formula  system  method  remark  200 °C forward rate constant, log10(k/s⁻¹)  300 °C forward rate constant, log10(k/s⁻¹)  400 °C forward rate constant, log10(k/s⁻¹)  log10 of the probability of reaction per impinging gas molecule at 300 °C, provided the layer does not block it
cleavage of adsorbed SiH₂Cl₂ to adsorbed SiH₂Cl plus adsorbed Cl on Ru/Si-terminated CsCl-type RuSi(110) precovered to 6.2 CO per nm²  lateral cell area: 0.97 nm²  harmonic transition-state theory on optB88-vdW//rev-vdW-DF2  the same calculation in rev-vdW-DF2 missed its lab check on clean surfaces' barriers  2.7  4.4  5.6  -4.2